Simulation summary

DFT-PBEsol predicts that a neutral missing Pd atom (V(Pd)) in PdBaGeSi₂ (I4mm) (calculated in a cell of 45 atoms) has a N(E) within ~0.4 eV of EF of 0.361 states/eV per atom.

HSEsol gives the OsLaRa₂O₆ (110) surface (Fm3̄m) (film 6.1 angstroms in thickness) (remark: not the ground state) a net magnetic moment μ of 0.30 μ_B/atom.

hybrid DFT (HSE06) gives the TlCs₂Cl₅ (100) surface (I4mm) (film 15.4 angstroms in thickness) an E_vac − E_CBM of 4.38 eV.

DFT-PBEsol predicts that a P substitutional on Te (P(Te)) in Hf₂Te₃ (R3̄) (1-in-18 replacement) has a ΔE_sub of -0.28 eV.

hybrid DFT (HSE06) predicts that a Si substitutional on Al (Si(Al)) in AlGa₅Sb₆ (Pmm2) (1-in-4 replacement) has a calculated largest eigenvalue gap in the neighborhood of the Fermi level of 0.737 eV and a calculated ε(lowest unoccupied) − ε(highest occupied) of 0.000 eV.

DFT (r2SCAN) predicts that a Br substitutional on Se (Br(Se)) in InSbSe₂ (R3̄m) (1-in-14 replacement) has a lattice parameter a of 4.277 angstrom, a c-axis length of 21.23 angstrom, an average of the 6 shortest interatomic distances from the doping site of 3.195 angstrom and a relative change in volume per atom of 2.588 %.

DFT-PBEsol gives ditantalum carbide (Pnma) a N(E) within ~0.4 eV of EF of 0.260 states/eV per atom, a Hill shear modulus of 157.9 GPa, an E_Hill of 397.7 GPa, a νH of 0.259, a vL (polycrystal) of 5.647 km s⁻¹ and a polycrystalline shear wave velocity of 3.219 km s⁻¹.

MACE-MPA-0 (machine-learned potential) predicts that the (11-20) surface of La4N2O (R-3m) (9.1 Å film) has an E_surf of 0.76 J m⁻².